Calculated properties

| formula | symmetry | system | method | remark | result |
|---|---|---|---|---|---|
| NbSi<sub>2</sub> | P6<sub>2</sub>22, hexagonal | vacancy-assisted Ga migration, on Si's site, paired with a vacancy of Si, rich limits set by the pure elements or spontaneous vacancies, ignoring other compounds | r2SCAN | this method missed its lab check; diffusion in real samples may be far faster | Q with thermal equilibrium vacancies (Nb-rich limit) 2.33 eV; Q with thermal equilibrium vacancies (Si-rich limit) 3.13 eV |
| Ti<sub>2</sub>AlN | P6<sub>3</sub>/mmc, hexagonal | vacancy-assisted Hf migration, on Al's site, paired with a vacancy of Al | r2SCAN | this method missed its lab check; an upper bound; diffusion in real samples may be far faster | equilibrium-vacancy diffusion activation energy with μ_Al set to bulk Al 4.13 eV |
| TaSi<sub>2</sub> | P6<sub>2</sub>22, hexagonal | vacancy-assisted Re migration, on Ta's site, paired with a vacancy of Ta, rich limits set by the pure elements or spontaneous vacancies, ignoring other compounds | RPBE on r²SCAN geometries | the same calculation in r2SCAN missed its lab check; an upper bound; diffusion in real samples may be far faster | Q with thermal equilibrium vacancies (Ta-rich limit) 8.20 eV; Q with thermal equilibrium vacancies (Si-rich limit) 6.87 eV |
| NbC | Fm-3m, cubic | vacancy-assisted Bi migration, on Nb's site, paired with a vacancy of Nb, rich limits set by the pure elements or spontaneous vacancies, ignoring other compounds | r2SCAN | this method missed its lab check; an upper bound; diffusion in real samples may be far faster | Q with thermal equilibrium vacancies (Nb-rich limit) 6.59 eV; Q with thermal equilibrium vacancies (C-rich limit) 6.53 eV |
| V<sub>2</sub>N | P-31m, trigonal | vacancy-assisted Na migration, on V's site, paired with a vacancy of V, rich limits set by the pure elements or spontaneous vacancies, ignoring other compounds | PBEsol on r²SCAN geometries | the same calculation in r2SCAN missed its lab check; diffusion in real samples may be far faster | Q with thermal equilibrium vacancies (V-rich limit) 5.42 eV; Q with thermal equilibrium vacancies (N-rich limit) 3.74 eV |
| IrSi | Pnma, orthorhombic | vacancy-assisted Zr migration, on Ir's site, paired with a vacancy of Ir, axes b < a < c, rich limits set by the pure elements or spontaneous vacancies, ignoring other compounds | r2SCAN | this method missed its lab check; may not be converged with the cell's size; diffusion in real samples may be far faster | Q with thermal equilibrium vacancies (Ir-rich limit) 3.77 eV; Q with thermal equilibrium vacancies (Si-rich limit) 2.30 eV |
| MoC | P-6m2, hexagonal | vacancy-assisted Pd migration, on C's site, paired with a vacancy of C, rich limits set by the pure elements or spontaneous vacancies, ignoring other compounds | RPBE on r²SCAN geometries | the same calculation in r2SCAN missed its lab check; an upper bound; diffusion in real samples may be far faster | Q with thermal equilibrium vacancies (Mo-rich limit) 3.45 eV; Q with thermal equilibrium vacancies (C-rich limit) 3.82 eV |
| OsAl | Pm-3m | Be migration by the vacancy mechanism, on Al's site, paired with a vacancy of Al, rich limits set by the pure elements or spontaneous vacancies, ignoring other compounds | optB86b-vdW on r²SCAN geometries | the same calculation in r2SCAN missed its lab check; an upper bound; diffusion in real samples may be far faster | Q with thermal equilibrium vacancies (Os-rich limit) 5.59 eV; Q with thermal equilibrium vacancies (Al-rich limit) 6.32 eV |
| TaC | Fm-3m, cubic | vacancy-assisted Ir migration, on C's site, paired with a vacancy of C, rich limits set by the pure elements or spontaneous vacancies, ignoring other compounds | optB86b-vdW on r²SCAN geometries | the same calculation in r2SCAN missed its lab check; diffusion in real samples may be far faster | Q with thermal equilibrium vacancies (Ta-rich limit) 2.90 eV; Q with thermal equilibrium vacancies (C-rich limit) 3.49 eV |
| Ta<sub>2</sub>C | P-3m1, trigonal | vacancy-assisted Rh migration, on Ta's site, paired with a vacancy of Ta, rich limits set by the pure elements or spontaneous vacancies, ignoring other compounds | RPBE on r²SCAN geometries | the same calculation in r2SCAN missed its lab check; diffusion in real samples may be far faster | Q with thermal equilibrium vacancies (Ta-rich limit) 7.70 eV; Q with thermal equilibrium vacancies (C-rich limit) 6.70 eV |
| Pd2Si | P-62m | K migration by the vacancy mechanism, on Pd's site, paired with a vacancy of Pd, rich limits set by the pure elements or spontaneous vacancies, ignoring other compounds | PBEsol on r²SCAN geometries | the same calculation in r2SCAN missed its lab check; diffusion in real samples may be far faster | Q with thermal equilibrium vacancies (Pd-rich limit) 2.56 eV; Q with thermal equilibrium vacancies (Si-rich limit) 1.42 eV |
| RuAl | Pm-3m, cubic | vacancy-assisted Ca migration, on Al's site, paired with a vacancy of Al, rich limits set by the pure elements or spontaneous vacancies, ignoring other compounds | optB86b-vdW on r²SCAN geometries | the same calculation in r2SCAN missed its lab check; an upper bound; the vacancy wasn't relaxed in its final electronic state; diffusion in real samples may be far faster | Q with thermal equilibrium vacancies (Ru-rich limit) 5.26 eV; Q with thermal equilibrium vacancies (Al-rich limit) 6.51 eV |
| Ta | Im-3m, cubic | vacancy-assisted Os migration, on Ta's site, paired with a vacancy of Ta | RPBE on r²SCAN geometries | the same calculation in r2SCAN missed its lab check on differences between solutes | Q with thermal equilibrium vacancies 4.75 eV; diffusion activation energy at constant vacancy concentration 1.80 eV |
| Ru | P6<sub>3</sub>/mmc, hexagonal | vacancy-assisted Sc migration, on Ru's site, paired with a vacancy of Ru | optB86b-vdW on r²SCAN geometries | the same calculation in r2SCAN missed its lab check on differences between solutes | Q with thermal equilibrium vacancies 4.76 eV; diffusion activation energy at constant vacancy concentration 1.82 eV |
| Ta2AlC | P63/mmc | Hf migration by the vacancy mechanism, starting from Hf on Al's site and a vacancy of Al, whose lowest pair has Hf moved to Ta's site | RPBE on r²SCAN geometries | the same calculation in r2SCAN missed its lab check; diffusion in real samples may be far faster | equilibrium-vacancy diffusion activation energy with μ_Al set to bulk Al 3.83 eV |
| Ti<sub>5</sub>Si<sub>3</sub> | P6<sub>3</sub>/mcm, hexagonal | vacancy-assisted Y migration, on Ti's site, paired with a vacancy of Ti, rich limits set by the pure elements or spontaneous vacancies, ignoring other compounds | r2SCAN | this method missed its lab check; an upper bound; diffusion in real samples may be far faster | Q with thermal equilibrium vacancies (Ti-rich limit) 5.72 eV; Q with thermal equilibrium vacancies (Si-rich limit) 4.42 eV |
| CoSi<sub>2</sub> | Fm-3m, cubic | vacancy-assisted Rh migration, on Co's site, paired with a vacancy of Co, rich limits set by the pure elements or spontaneous vacancies, ignoring other compounds | RPBE on r²SCAN geometries | the same calculation in r2SCAN missed its lab check; an upper bound; diffusion in real samples may be far faster | Q with thermal equilibrium vacancies (Co-rich limit) 4.25 eV; Q with thermal equilibrium vacancies (Si-rich limit) 3.01 eV |
| Ti2N | P42/mnm | Ca migration by the vacancy mechanism, on Ti's site, paired with a vacancy of Ti, rich limits set by the pure elements or spontaneous vacancies, ignoring other compounds | RPBE on r²SCAN geometries | the same calculation in r2SCAN missed its lab check; diffusion in real samples may be far faster | Q with thermal equilibrium vacancies (Ti-rich limit) 5.40 eV; Q with thermal equilibrium vacancies (N-rich limit) 3.62 eV |
| Nb<sub>2</sub>N | P-31m, trigonal | vacancy-assisted Zr migration, on Nb's site, paired with a vacancy of Nb, rich limits set by the pure elements or spontaneous vacancies, ignoring other compounds | RPBE on r²SCAN geometries | the same calculation in r2SCAN missed its lab check; diffusion in real samples may be far faster | Q with thermal equilibrium vacancies (Nb-rich limit) 5.63 eV; Q with thermal equilibrium vacancies (N-rich limit) 4.41 eV |
| W | Pm-3n, cubic | vacancy-assisted Mo migration, on W's site, paired with a vacancy of W | PBEsol on r²SCAN geometries | the same calculation in r2SCAN missed its lab check on differences between solutes | Q with thermal equilibrium vacancies 6.49 eV; diffusion activation energy at constant vacancy concentration 2.74 eV |
| HfC | Fm-3m | Ni migration by the vacancy mechanism, on Hf's site, paired with a vacancy of Hf, rich limits set by the pure elements or spontaneous vacancies, ignoring other compounds | PBEsol on r²SCAN geometries | the same calculation in r2SCAN missed its lab check; a lower path may be missing; diffusion in real samples may be far faster | Q with thermal equilibrium vacancies (Hf-rich limit) 10.53 eV; Q with thermal equilibrium vacancies (C-rich limit) 9.31 eV |
| MoSi<sub>2</sub> | I4/mmm, tetragonal | vacancy-assisted Ca migration, on Si's site, paired with a vacancy of Si, rich limits set by the pure elements or spontaneous vacancies, ignoring other compounds | PBEsol on r²SCAN geometries | the same calculation in r2SCAN missed its lab check; may not be converged with the cell's size; diffusion in real samples may be far faster | Q with thermal equilibrium vacancies (Mo-rich limit) 2.01 eV; Q with thermal equilibrium vacancies (Si-rich limit) 2.91 eV |
| NbN | P-6m2, hexagonal | vacancy-assisted Ca migration, on Nb's site, paired with a vacancy of Nb, rich limits set by the pure elements or spontaneous vacancies, ignoring other compounds | PBEsol on r²SCAN geometries | the same calculation in r2SCAN missed its lab check; a structure wasn't relaxed in its final electronic state; diffusion in real samples may be far faster | Q with thermal equilibrium vacancies (Nb-rich limit) 6.12 eV; Q with thermal equilibrium vacancies (N-rich limit) 3.46 eV |
| ZrC | Fm-3m, cubic | vacancy-assisted Mg migration, on Zr's site, paired with a vacancy of Zr, rich limits set by the pure elements or spontaneous vacancies, ignoring other compounds | RPBE on r²SCAN geometries | the same calculation in r2SCAN missed its lab check; a lower path may be missing; diffusion in real samples may be far faster | Q with thermal equilibrium vacancies (Zr-rich limit) 10.05 eV; Q with thermal equilibrium vacancies (C-rich limit) 9.17 eV |